Relaxed structures from a DFT study of Si on C's site at the 90° Shockley partial in C (Fd-3m)

They can include metastable forms and reference structures, such as a clean host or a free molecule. Learned potentials proposed many of the starting structures, and made any amorphous part.

The defect in the dipole's cell (C575Si, charge -1, net moment 1 μB), relaxed in r2SCAN:
576
Lattice="12.3639 -12.4029 0.0097 13.8274 12.4029 -0.0127 0 0 10.0687" pbc="T T T"
C 12.928 -10.568 0.013
C 14.338 -10.036 0.016
C 9.914 -8.522 0.009
C 14.278 -8.493 0.012
C 11.364 -7.991 0.011
C 15.699 -7.962 0.009
C 6.918 -6.468 0.011
C 11.339 -6.44 0.01
C 15.684 -6.439 0.009
C 12.797 -5.925 0.011
C 17.121 -5.935 0.003
C 12.816 -4.38 0.012
C 17.133 -4.424 0.009
C 14.279 -3.874 0.011
C 18.569 -3.948 0.018
C 5.401 -3.85 0.003
C 9.894 -3.844 0.007
C 18.602 -2.441 0.023
C 9.957 -2.289 0.011
C 14.346 -2.331 0.014
C 20.032 -2.067 0.043
C 2.363 -1.814 0.013
C 11.473 -1.791 0.011
C 15.811 -1.834 0.012
C 15.939 -0.284 0.014
C 2.201 -0.246 0.03
C 11.622 -0.245 0.022
C 0.717 0.265 0.012
C 4.982 0.317 0.046
C 13.104 0.259 0.012
C 17.66 1.734 -0.004
C 13.247 1.806 0.011
C 22.38 1.764 -0.003
C 4.834 1.893 0.006
C 8.996 1.93 0.019
C 19.237 2.214 0.018
C 14.736 2.313 0.01
C 23.815 2.333 -0.002
C 10.428 2.377 0.009
C 19.259 3.806 0.01
C 10.485 3.902 0.005
C 14.812 3.859 0.007
C 20.754 4.343 0.002
C 11.931 4.395 0.004
C 16.298 4.364 0.007
C 7.637 5.949 -0.005
C 11.955 5.927 0.001
C 16.317 5.921 0.003
C 9.08 6.437 0.006
C 13.4 6.441 0
C 17.788 6.442 0.003
C 9.077 7.946 0.012
C 13.384 7.982 -0.004
C 17.768 8.008 -0.003
C 10.503 8.465 -0.009
C 14.823 8.506 -0.004
C 14.761 10.053 -0.005
C 8.773 0.447 0.176
Si 20.366 -0.381 0.334
C 7.272 0.458 0.843
C 6.945 1.945 1.139
C 7.66 -3.816 1.234
C 7.673 -2.234 1.204
C 22.011 -0.419 1.155
C 24.76 0.247 1.245
C 8.325 2.476 1.249
C 5.481 4.459 1.232
C 12.596 10.035 1.246
C 10.758 -10.585 1.265
C 12.18 -10.05 1.27
C 12.11 -8.504 1.269
C 16.425 -8.47 1.262
C 9.148 -8.028 1.268
C 13.544 -7.981 1.27
C 9.128 -6.452 1.265
C 13.523 -6.44 1.269
C 17.839 -6.44 1.256
C 19.283 -5.957 1.266
C 6.178 -5.942 1.269
C 10.601 -5.927 1.269
C 14.967 -5.926 1.268
C 19.285 -4.46 1.276
C 10.615 -4.367 1.269
C 14.986 -4.393 1.27
C 6.169 -4.35 1.259
C 20.722 -3.973 1.309
C 12.098 -3.861 1.271
C 16.435 -3.898 1.269
C 20.716 -2.477 1.325
C 16.491 -2.361 1.272
C 3.132 -2.322 1.273
C 12.164 -2.315 1.274
C 17.938 -1.888 1.279
C 22.129 -1.939 1.257
C 4.591 -1.762 1.282
C 13.65 -1.809 1.273
C 9.26 -1.741 1.252
C 13.774 -0.262 1.274
C 18.022 -0.315 1.284
C 4.439 -0.199 1.342
C 9.512 -0.19 1.314
C 15.251 0.239 1.268
C 2.897 0.293 1.302
C 10.967 0.282 1.288
C 19.858 1.717 1.349
C 11.097 1.831 1.272
C 15.428 1.785 1.269
C 2.715 1.855 1.268
C 21.545 2.214 1.268
C 12.56 2.329 1.27
C 16.959 2.281 1.27
C 4.102 2.404 1.259
C 17.023 3.837 1.268
C 21.492 3.813 1.26
C 12.633 3.872 1.265
C 8.345 3.961 1.258
C 18.523 4.338 1.274
C 9.784 4.425 1.261
C 14.1 4.38 1.264
C 9.8 5.936 1.264
C 14.124 5.925 1.26
C 18.53 5.922 1.263
C 11.237 6.44 1.259
C 15.585 6.441 1.26
C 11.226 7.967 1.255
C 15.566 7.994 1.257
C 12.651 8.493 1.253
C 17.021 8.527 1.257
C 14.008 10.567 1.251
C 13.866 12.139 1.251
C 19.42 0.214 1.616
C 7.369 -0.159 2.317
C 6.206 2.471 2.436
C 12.931 -10.567 2.529
C 14.34 -10.034 2.533
C 9.91 -8.527 2.525
C 14.278 -8.493 2.528
C 11.362 -7.994 2.526
C 15.701 -7.967 2.525
C 6.918 -6.466 2.527
C 11.338 -6.442 2.527
C 15.685 -6.442 2.525
C 8.39 -5.925 2.52
C 12.796 -5.926 2.527
C 17.121 -5.938 2.52
C 12.815 -4.382 2.529
C 17.132 -4.428 2.527
C 8.394 -4.341 2.512
C 18.571 -3.962 2.529
C 14.278 -3.875 2.529
C 5.433 -3.82 2.523
C 9.888 -3.837 2.528
C 18.583 -2.475 2.542
C 22.832 -2.412 2.519
C 9.94 -2.279 2.534
C 14.343 -2.334 2.53
C 5.391 -2.221 2.514
C 2.356 -1.817 2.526
C 11.464 -1.787 2.538
C 15.803 -1.838 2.531
C 7.019 -1.699 2.451
C 15.907 -0.287 2.532
C 24.071 -0.287 2.493
C 2.196 -0.246 2.536
C 17.35 0.181 2.522
C 22.56 0.197 2.45
C 0.722 0.265 2.519
C 13.101 0.26 2.543
C 13.247 1.807 2.532
C 22.354 1.761 2.5
C 4.81 1.942 2.526
C 8.964 1.878 2.518
C 14.736 2.314 2.529
C 23.807 2.324 2.507
C 10.413 2.353 2.526
C 10.476 3.89 2.521
C 14.812 3.86 2.524
C 6.202 3.966 2.473
C 20.754 4.348 2.525
C 11.928 4.389 2.522
C 16.299 4.367 2.524
C 7.632 4.454 2.509
C 11.952 5.923 2.518
C 16.319 5.926 2.519
C 7.638 5.953 2.519
C 9.083 6.434 2.527
C 13.399 6.438 2.517
C 17.794 6.45 2.519
C 9.08 7.937 2.537
C 13.383 7.98 2.513
C 17.778 8.025 2.514
C 10.503 8.464 2.519
C 14.821 8.504 2.513
C 14.757 10.05 2.51
C 11.859 10.546 2.504
C 19.961 -1.936 2.638
C 11.612 -0.243 2.554
C 8.82 0.317 2.555
C 17.629 1.745 2.557
C 19.235 2.262 2.592
C 19.254 3.827 2.557
C 5.032 0.446 2.697
C 19.603 -0.441 2.975
C 6.521 0.454 3.376
C 18.107 -0.449 3.657
C 21.963 -0.319 3.719
C 6.849 1.933 3.671
C 10.751 -10.589 3.779
C 12.178 -10.052 3.785
C 12.108 -8.506 3.786
C 16.424 -8.463 3.788
C 9.16 -8.01 3.784
C 13.544 -7.982 3.787
C 9.136 -6.444 3.781
C 13.523 -6.441 3.786
C 17.843 -6.437 3.775
C 6.177 -5.941 3.785
C 10.604 -5.923 3.784
C 14.966 -5.928 3.785
C 19.284 -5.948 3.786
C 6.169 -4.352 3.779
C 10.618 -4.366 3.785
C 14.985 -4.398 3.787
C 19.29 -4.445 3.794
C 20.726 -3.959 3.806
C 12.101 -3.861 3.787
C 16.43 -3.905 3.787
C 7.656 -3.816 3.77
C 20.716 -2.452 3.831
C 16.479 -2.381 3.791
C 3.122 -2.33 3.779
C 12.169 -2.316 3.791
C 7.665 -2.231 3.753
C 17.91 -1.934 3.781
C 22.096 -1.895 3.764
C 4.559 -1.763 3.778
C 13.656 -1.809 3.791
C 9.221 -1.741 3.812
C 13.785 -0.262 3.797
C 4.29 -0.192 3.839
C 15.264 0.241 3.792
C 24.759 0.245 3.753
C 2.847 0.287 3.805
C 10.916 0.288 3.824
C 20.129 1.733 3.849
C 11.088 1.831 3.792
C 15.427 1.789 3.792
C 2.712 1.86 3.785
C 12.558 2.328 3.788
C 16.946 2.291 3.792
C 21.59 2.292 3.785
C 4.102 2.42 3.786
C 8.29 2.394 3.76
C 17.018 3.845 3.788
C 21.527 3.848 3.778
C 8.328 3.923 3.767
C 12.633 3.871 3.782
C 9.775 4.406 3.778
C 14.1 4.379 3.782
C 18.518 4.357 3.795
C 5.484 4.456 3.752
C 9.795 5.923 3.78
C 14.124 5.924 3.777
C 18.527 5.93 3.783
C 11.236 6.431 3.775
C 15.584 6.44 3.777
C 11.227 7.956 3.771
C 15.565 7.992 3.772
C 12.652 8.49 3.769
C 17.017 8.523 3.772
C 12.599 10.033 3.763
C 14.012 10.567 3.767
C 13.874 12.138 3.761
C 9.365 -0.195 3.861
C 20.502 0.181 3.963
C 6.429 -0.178 4.83
C 12.931 -10.568 5.047
C 14.34 -10.035 5.05
C 9.913 -8.524 5.043
C 14.279 -8.491 5.046
C 11.364 -7.992 5.045
C 15.702 -7.959 5.044
C 6.919 -6.464 5.045
C 11.339 -6.44 5.044
C 15.688 -6.433 5.044
C 8.393 -5.928 5.037
C 12.798 -5.924 5.045
C 17.129 -5.926 5.038
C 12.817 -4.379 5.046
C 17.145 -4.407 5.045
C 8.399 -4.35 5.028
C 14.282 -3.872 5.047
C 5.401 -3.849 5.037
C 9.894 -3.843 5.042
C 22.831 -2.421 5.021
C 5.343 -2.293 5.028
C 9.956 -2.289 5.046
C 14.349 -2.329 5.049
C 2.364 -1.815 5.048
C 11.472 -1.79 5.047
C 15.82 -1.833 5.045
C 6.796 -1.725 4.963
C 15.977 -0.288 5.023
C 24.1 -0.288 5.004
C 17.521 0.191 4.995
C 22.65 0.187 4.966
C 0.721 0.264 5.047
C 13.105 0.259 5.05
C 17.684 1.738 5.022
C 13.247 1.806 5.048
C 22.376 1.76 5.031
C 4.835 1.893 5.041
C 14.737 2.314 5.047
C 23.815 2.328 5.032
C 10.428 2.376 5.043
C 6.207 2.451 4.968
C 19.263 3.817 5.046
C 10.485 3.9 5.039
C 14.812 3.859 5.043
C 6.198 3.957 5.001
C 7.63 4.445 5.023
C 11.932 4.395 5.039
C 16.298 4.366 5.043
C 20.756 4.35 5.037
C 7.637 5.948 5.03
C 11.955 5.926 5.036
C 16.316 5.923 5.039
C 9.082 6.433 5.037
C 13.401 6.44 5.034
C 17.787 6.446 5.038
C 9.078 7.939 5.044
C 13.385 7.981 5.03
C 17.767 8.01 5.032
C 10.505 8.461 5.023
C 14.823 8.505 5.031
C 14.761 10.052 5.029
C 11.862 10.541 5.015
C 18.593 -3.923 5.053
C 18.629 -2.395 5.063
C 20.079 -1.938 5.122
C 2.204 -0.246 5.065
C 11.622 -0.245 5.059
C 4.982 0.317 5.08
C 8.995 1.929 5.054
C 19.257 2.233 5.06
C 8.772 0.447 5.211
C 20.407 -0.449 5.37
C 7.272 0.458 5.878
C 21.913 -0.447 6.11
C 7.673 -2.233 6.239
C 6.945 1.945 6.174
C 10.76 -10.586 6.296
C 12.182 -10.05 6.302
C 12.111 -8.503 6.303
C 16.426 -8.468 6.296
C 9.15 -8.026 6.301
C 13.546 -7.98 6.304
C 9.129 -6.45 6.299
C 13.525 -6.438 6.303
C 17.841 -6.437 6.29
C 19.283 -5.952 6.299
C 6.179 -5.939 6.303
C 10.602 -5.926 6.303
C 14.971 -5.922 6.302
C 19.29 -4.451 6.309
C 10.616 -4.366 6.303
C 14.991 -4.388 6.304
C 6.169 -4.348 6.293
C 20.728 -3.979 6.324
C 12.1 -3.86 6.305
C 16.444 -3.888 6.303
C 7.661 -3.815 6.269
C 20.731 -2.494 6.349
C 16.505 -2.35 6.305
C 3.132 -2.321 6.308
C 12.167 -2.314 6.308
C 17.959 -1.869 6.312
C 22.123 -1.945 6.277
C 4.591 -1.762 6.317
C 13.657 -1.808 6.307
C 9.26 -1.741 6.287
C 13.791 -0.263 6.302
C 18.102 -0.315 6.291
C 9.512 -0.19 6.349
C 15.289 0.241 6.294
C 24.759 0.244 6.27
C 2.898 0.293 6.337
C 10.968 0.282 6.323
C 19.907 1.697 6.343
C 11.098 1.831 6.307
C 15.443 1.784 6.3
C 2.717 1.856 6.302
C 21.545 2.216 6.293
C 12.561 2.329 6.305
C 16.975 2.274 6.303
C 4.103 2.405 6.293
C 8.325 2.475 6.284
C 17.029 3.835 6.299
C 21.497 3.817 6.291
C 12.634 3.871 6.3
C 8.346 3.96 6.292
C 18.526 4.343 6.305
C 9.785 4.423 6.295
C 14.1 4.38 6.299
C 5.481 4.461 6.266
C 9.801 5.932 6.296
C 14.124 5.925 6.295
C 18.531 5.925 6.297
C 11.238 6.439 6.293
C 15.585 6.441 6.295
C 11.227 7.965 6.288
C 15.567 7.994 6.292
C 12.652 8.492 6.286
C 17.021 8.527 6.292
C 12.596 10.032 6.279
C 14.008 10.566 6.283
C 13.867 12.138 6.281
C 4.44 -0.199 6.377
C 19.573 0.152 6.424
C 7.369 -0.159 7.352
C 8.395 -4.341 7.546
C 22.831 -2.405 7.548
C 5.391 -2.221 7.549
C 7.019 -1.699 7.486
C 24.066 -0.29 7.5
C 22.555 0.2 7.458
C 22.362 1.765 7.522
C 23.811 2.325 7.535
C 6.205 2.471 7.47
C 6.202 3.967 7.506
C 7.631 4.455 7.542
C 13.383 7.98 7.547
C 17.778 8.025 7.549
C 10.503 8.466 7.549
C 14.821 8.504 7.547
C 14.757 10.05 7.544
C 11.859 10.546 7.532
C 12.932 -10.567 7.562
C 14.341 -10.033 7.567
C 9.912 -8.525 7.557
C 14.279 -8.492 7.562
C 11.363 -7.993 7.56
C 15.702 -7.966 7.559
C 6.919 -6.465 7.56
C 11.339 -6.441 7.56
C 15.687 -6.439 7.559
C 8.391 -5.924 7.554
C 12.798 -5.925 7.561
C 17.124 -5.933 7.553
C 12.818 -4.38 7.562
C 17.137 -4.42 7.561
C 14.283 -3.872 7.562
C 18.576 -3.943 7.564
C 5.433 -3.82 7.557
C 9.889 -3.837 7.562
C 18.604 -2.441 7.575
C 9.941 -2.278 7.568
C 14.352 -2.329 7.563
C 20.017 -1.946 7.618
C 2.355 -1.817 7.56
C 11.467 -1.787 7.571
C 15.819 -1.83 7.563
C 15.949 -0.279 7.555
C 2.196 -0.246 7.569
C 11.617 -0.243 7.586
C 17.434 0.189 7.572
C 0.722 0.265 7.55
C 8.82 0.317 7.59
C 13.111 0.261 7.573
C 17.662 1.737 7.584
C 13.252 1.806 7.563
C 4.809 1.942 7.56
C 8.964 1.879 7.553
C 19.254 2.245 7.593
C 14.743 2.312 7.56
C 10.413 2.353 7.561
C 19.261 3.817 7.573
C 10.476 3.891 7.556
C 14.816 3.858 7.557
C 20.757 4.349 7.554
C 11.928 4.389 7.556
C 16.302 4.364 7.557
C 11.952 5.923 7.553
C 16.32 5.924 7.553
C 7.638 5.953 7.551
C 9.084 6.43 7.555
C 13.399 6.438 7.552
C 17.795 6.449 7.554
C 9.083 7.929 7.561
C 19.918 -0.476 7.704
C 5.032 0.446 7.732
C 6.521 0.454 8.411
C 22.005 -0.298 8.744
C 6.849 1.934 8.705
C 10.752 -10.588 8.81
C 12.178 -10.052 8.818
C 12.108 -8.505 8.82
C 16.423 -8.464 8.822
C 9.162 -8.006 8.818
C 13.544 -7.982 8.821
C 9.137 -6.443 8.815
C 13.523 -6.442 8.82
C 17.841 -6.439 8.808
C 6.177 -5.943 8.819
C 10.605 -5.922 8.818
C 14.966 -5.928 8.819
C 19.283 -5.949 8.817
C 6.169 -4.353 8.813
C 10.619 -4.365 8.819
C 14.985 -4.397 8.82
C 19.287 -4.448 8.824
C 20.732 -3.974 8.823
C 12.102 -3.86 8.821
C 16.429 -3.903 8.82
C 7.656 -3.817 8.804
C 20.722 -2.482 8.84
C 16.487 -2.379 8.824
C 3.122 -2.331 8.814
C 12.172 -2.315 8.823
C 7.665 -2.231 8.787
C 17.925 -1.901 8.827
C 22.098 -1.895 8.8
C 4.559 -1.763 8.812
C 13.66 -1.808 8.822
C 9.222 -1.742 8.846
C 18.036 -0.418 8.808
C 13.792 -0.261 8.825
C 15.274 0.243 8.821
C 20.541 0.25 8.766
C 24.76 0.247 8.777
C 2.846 0.287 8.839
C 20.134 1.747 8.811
C 11.089 1.831 8.825
C 15.433 1.787 8.822
C 2.711 1.859 8.819
C 12.56 2.327 8.82
C 16.953 2.285 8.822
C 21.595 2.302 8.806
C 4.101 2.42 8.82
C 8.29 2.395 8.794
C 17.021 3.84 8.819
C 8.328 3.924 8.801
C 12.633 3.871 8.816
C 21.531 3.851 8.81
C 18.521 4.345 8.823
C 9.775 4.407 8.812
C 14.101 4.378 8.815
C 5.483 4.456 8.786
C 9.794 5.926 8.814
C 14.124 5.924 8.811
C 18.529 5.924 8.815
C 11.236 6.434 8.81
C 15.585 6.439 8.811
C 11.225 7.96 8.805
C 15.565 7.991 8.807
C 12.651 8.492 8.803
C 17.017 8.522 8.806
C 12.598 10.036 8.796
C 14.011 10.568 8.799
C 13.873 12.139 8.788
C 4.29 -0.192 8.874
C 9.366 -0.195 8.895
C 10.919 0.288 8.856
C 6.429 -0.178 9.865
C 6.796 -1.725 9.997
C 24.118 -0.281 10.036
C 22.686 0.198 10.012
C 6.207 2.451 10.002
C 6.197 3.957 10.035
C 8.393 -5.93 10.072
C 8.399 -4.351 10.063
C 22.831 -2.415 10.06
C 5.343 -2.293 10.062
C 17.449 0.187 10.053
C 7.63 4.446 10.057
C 11.864 10.546 10.05
